{"formula": "In2O3 (amorphous)", "case": "O atom (bonded to 3 In at 2.10 to 2.14 Å), quenched sample no. 2, free of defects", "xc": "r²SCAN", "remark": "such values missed their lab check; a learned potential made the glass", "quadrupole coupling C_Q of ¹⁷O [MHz]": 4.99, "field-gradient asymmetry η": 0.18}
{"formula": "the gas-phase dissociative ionization e⁻ + WF6(NMe3) → WF6⁺ + NMe3 + 2 e⁻", "xc": "PBE0-D3(BJ)//ωB97X-D3(BJ)", "remark": "not checked against measurements", "thermochemical threshold energy at 0 K [eV]": 14.10}
{"formula": "clean Ru(0001) surface", "case": "RuO4 adsorbed on a full inhibitor layer of 1,3-dimethylimidazol-2-ylidene (bound by IMe → C5H7N2* + ½ H2; 3.8 per nm²), less one molecule per cell,, 1.57 nm² surface unit cell", "xc": "rev-vdW-DF2//r2SCAN+rVV10", "remark": "not checked against measurements", "molecular adsorption energy (negative if bound) [eV]": -4.18}
{"formula": "amorphous InGaZnO4", "case": "Zn atom (neighbours O at 1.96, 1.97, 2.01 and 2.17 Å; nearest metal Ga at 2.99 Å; 2.08 Å from the defect) at an O vacancy (charge +1; the missing O was bonded to 1 In, 1 Ga and 2 Zn; nearest metals Ga at 1.8 Å, Zn at 2.1 Å, Zn at 2.1 Å, In at 2.7 Å and In at 3.2 Å)", "xc": "r²SCAN", "remark": "not checked against measurements; a learned potential made the glass; the isotropic part lacks core polarization; this form is never the stable one in HSE06", "isotropic ⁶⁷Zn hyperfine coupling [MHz]": 76.1, "principal ⁶⁷Zn hyperfine value (smallest in size) [MHz]": 71.2, "principal ⁶⁷Zn hyperfine value (middle in size) [MHz]": 74.6, "principal ⁶⁷Zn hyperfine value (largest in size) [MHz]": 82.6}
{"formula": "amorphous SiO2 surface bearing 4.1 OH groups per nm²", "case": "reaction O-H* + MoO2Cl2 → O-MoO2Cl* + HCl at a full inhibitor layer of CF3COOH (bound by CF3COOH + OH* → C2O2F3* + H2O; 3.4 per nm²), less one molecule per cell,, 1.45 nm² surface unit cell", "xc": "optB88-vdW//r2SCAN+rVV10", "remark": "not checked against measurements; one patch of a glass that a learned potential made; the slab has a lower form", "transition-state energy (relative to the separated reactants) [eV]": 0.30, "activation barrier (from the adsorbed state) [eV]": 1.09, "reaction energy (from the separated reactants to the adsorbed products) [eV]": -0.28, "reaction energy (from the separated reactants to the separated products) [eV]": 0.11}
{"formula": "asymmetric 43.2° grain boundary (5 -8 4)/(-10 -2 1) (Σ35) in L12 Ni3Si", "xc": "PBEsol + Landauer transport", "remark": "the same calculation in r2SCAN missed its lab check on pure metals' clean boundaries; may depend on the cell's size; a form of nearly equal energy has another resistance; without spin, though a magnetic state lies lower", "specific resistance [fΩ m²]": 10.5, "mean electron reflection probability (incident from the (5 -8 4) grain) [%]": 75.4, "mean electron reflection probability (incident from the (-10 -2 1) grain) [%]": 73.5, "Landauer conductance per area [×10¹⁵ S/m²]": 0.07114}
{"formula": "breaking of the Al–O bond in the Al2O3 model compound Al(OH)2(H2O)-OAl(OH)2(H2O) by the HO2⁻ ion (its O–O bond remaining unbroken) under aqueous conditions", "case": "3 extra explicit H2O, [etchant] = 1 M, incoming ligand coordinates to the metal first", "xc": "LC-ωPBE-D3(BJ)/SMD//B3LYP-D4", "remark": "this method missed its lab check; includes the metal's uptake of water; the metal may hold too few waters; forms with a further bridge, which can be much lower, were left out", "Gibbs energy of the product complex relative to the separated reactants (25 °C) [kJ/mol]": -27.3}
{"formula": "α-Al2O3", "case": "As_O", "xc": "r²SCAN", "distance from the As atom to its nearest neighbour, Al (charge 0) [Å]": 2.13, "displacement of the As atom from the lattice site (charge 0) [Å]": 0.20, "distance from the As atom to its nearest neighbour, Al (charge -1) [Å]": 2.11, "displacement of the As atom from the lattice site (charge -1) [Å]": 0.15}
{"formula": "amorphous HfO2 surface bearing 6.7 OH groups per nm²", "case": "reaction C3H7Cl2OSi* + H2O → C3H8Cl2OSi + OH* at a full inhibitor layer of trichloro(propyl)silane (bound by Si(nPr)Cl3 + H* → SiC3H7Cl2* + HCl; 2.5 per nm²), 1.19 nm² surface unit cell", "xc": "rev-vdW-DF2//r2SCAN+rVV10", "remark": "r2SCAN+rVV10 missed its lab check on layers' densities and losses; one patch of a glass that a learned potential made", "activation barrier (from the adsorbed state) [eV]": 0.93, "transition-state energy (relative to the separated reactants) [eV]": 0.29, "reaction energy (from the separated reactants to the adsorbed products) [eV]": 0.13, "reaction energy (from the separated reactants to the separated products) [eV]": 0.85, "desorption energy of the gaseous product [eV]": 0.71}
{"formula": "a free-standing (100) film of 2 cation layers cut from polar orthorhombic (Pca21) ZrO2", "case": "polar axis c, in-plane lattice relaxed, with areas as cut, bare", "xc": "r2SCAN+rVV10", "remark": "not checked against measurements; the film left that phase as it relaxed, and what it became depends on the search", "mean cation Bader charge in cation layer 1 (counted from the surface, mean of both faces) [e]": 2.61}
{"formula": "B20 RhGe", "sg": "P213, cubic", "case": "DFT-r2SCAN optimised crystal structure", "xc": "PBEsol + Boltzmann transport with a constant mean free path", "remark": "the same calculation in r2SCAN missed its lab check; the mean Hall coefficient's sign depends on the scattering that is assumed", "ordinary weak-field Hall coefficient at 295 K (negative if electron-like) [×10⁻¹⁰ m³/C]": 18.4}
{"formula": "cation-deficient wurtzite ZnO with 2.08% of cation sites vacant to compensate Si on 2.08% of cation sites", "case": "zero stress, one Zn46SiO48 special quasirandom structure (SQS)", "xc": "r²SCAN", "remark": "not checked against measurements", "longitudinal sound speed along c at open circuit [km/s]": 6.34}
{"formula": "BF3 adsorbed on Mo(110)-(2×1)-O with 0.5 ML O in threefold hollows", "case": "undissociated, 0.89 molecules/nm²", "xc": "vdW-DF2", "shortest bond from adsorbate B to surface O [Å]": 1.56}
{"formula": "Mo5Si3", "sg": "I4/mcm", "case": "off-center Cl on Mo's site, the 16k Mo site", "xc": "r2SCAN + defect scattering theory", "remark": "not checked against measurements", "residual resistivity in the dilute limit (averaged over directions) [μΩ cm per at.%]": 48.8, "residual resistivity in the dilute limit (along a) [μΩ cm per at.%]": 46.1, "residual resistivity in the dilute limit (along c) [μΩ cm per at.%]": 54.2}
{"formula": "vapor-phase Co2(CO)8 splitting into two neutral Co(CO)4 species", "xc": "B2GP-PLYP-D3(BJ)//ωB97X-D3(BJ)", "remark": "not checked against measurements; the double hybrid and the other functionals disagree; spin-contaminated", "bond dissociation energy at 0 K [eV]": 4.15}
{"formula": "a-InGaZnO (In:Ga:Zn = 2:2:1)", "case": "Ga atom (bonded to 5 O; to 4 O without the defect; 2.66 Å from the defect) at interstitial H (charge -1; as a hydroxyl; nearest metals Zn at 2.3 Å, Zn at 2.4 Å, Ga at 2.7 Å, Zn at 2.7 Å and Ga at 2.7 Å)", "xc": "HSE06 on r2SCAN geometries", "remark": "such values missed their lab check; a learned potential made the glass; the structure isn't a minimum in HSE06; metals trap two of the electrons, and in HSE06 such forms are almost never as stable as charge +1", "quadrupole coupling C_Q of ⁷¹Ga [MHz]": -11.4}
{"formula": "a single Ir adatom on Ti(0001) under 3% of biaxial tension", "xc": "PBEsol", "remark": "the same calculation in r2SCAN+rVV10 missed its lab check on metal adatoms", "adsorption energy from the free atom (negative if bound) [eV]": -9.245}
{"formula": "reaction H3PO4 + Sb(OH)2(OSb(OH)2) → P(O)(OH)2(OSb(OH)2) + Sb(OH)3 in water", "case": "purely implicit solvation in pure water, undissociated molecules at 1 M", "xc": "DLPNO-CCSD(T)/CBS//B3LYP-D4 plus ωB97M-V/SMD solvation", "remark": "checked against only a few measurements", "Gibbs energy of reaction at 25 °C [kJ/mol]": -24.5}
{"formula": "amorphous Si3N4 with 4.3 NH2 and 4.3 NH per nm²", "case": "reaction N-H* + RuCpEt(CO)2 → N-RuEt(CO)2* + CpH (RuCpEt(CO)2 = dicarbonyl(cyclopentadienyl)(ethyl)ruthenium) at a full inhibitor layer of acetylacetone (enol) (bound by Hacac + NH2* → C5H7O2* + NH3; 3.4 per nm²), 1.16 nm² cell", "xc": "rev-vdW-DF2//r2SCAN+rVV10", "remark": "not checked against measurements; from a constrained structure, not a true saddle; its edge-sharing tetrahedra may be unusually reactive; one patch of a glass that a learned potential made; the slab has a lower form", "transition-state energy (relative to the separated reactants) [eV]": 5.12, "activation barrier (from the adsorbed state) [eV]": 5.71, "shift of the transition-state energy by the inhibitor (inhibited less uninhibited surface, each at its best site) [eV]": 4.24}
{"formula": "gas-phase dissociative ionization e⁻ + acac → CH3CCHC(O)CH3⁺ + O + 2 e⁻", "case": "parent molecule: the neutral radical of the acetylacetonato ligand", "xc": "ωB97M-V//ωB97X-D3(BJ)", "remark": "not checked against measurements", "thermochemical threshold energy at 0 K [eV]": 12.90}
{"formula": "(2×1) Si(001) with H termination everywhere else", "case": "band of the bend of GeH bonded to Ge and two Si (2 modes per cell) at the reacting site after the step SnH4(g) → SnH3* + H* (at the two atoms of one dimer (bare Ge and bare Ge)), 2.4 nm² supercell", "xc": "r2SCAN+rVV10", "remark": "not checked against measurements; this method's intensities are noisy on Si and Ge, and weak ones by twofold or more; the product may have lower forms", "infrared intensity (per cell, field normal to the surface) [km/mol]": 2.2}
{"formula": "gaseous GaH3(PH3)⁺", "case": "doublet, in loosely held pieces, cation of: trihydrido(phosphine)gallium", "xc": "ωB97X-D3(BJ)", "shortest Ga-H distance [Å]": 1.567, "Ga-P distance [Å]": 2.480}
{"formula": "Σ17 (410)[001] symmetric tilt grain boundary in fluorite CoSi2", "xc": "LAK + Landauer transport", "remark": "the same calculation in r2SCAN missed its lab check on pure metals' clean boundaries; a lower structure may exist", "specific resistance [fΩ m²]": 1.82, "mean electron reflection probability [%]": 58.9, "Landauer conductance per area [×10¹⁵ S/m²]": 0.3226}
{"formula": "the gas-phase reaction SiH2F2 → SiF2 + H2", "xc": "PBE0-D3(BJ)", "remark": "the same calculation in ωB97M-V missed its lab check on main-group barriers", "activation enthalpy at 298 K (one step) [kJ/mol]": 341.4, "activation entropy at 298 K and 1 bar (one step) [J/(mol K)]": 7}